Calculated properties

Task: estimate the HSE result for C on O's site with added H near the interface of amorphous SiO2 on amorphous InGaZnO4 (1.2 Å into the amorphous SiO2 from interface 1) (remark: one site in one model; this method missed its lab check).
Answer: transition level above valence band of amorphous InGaZnO4 (0/-1) 2.55 eV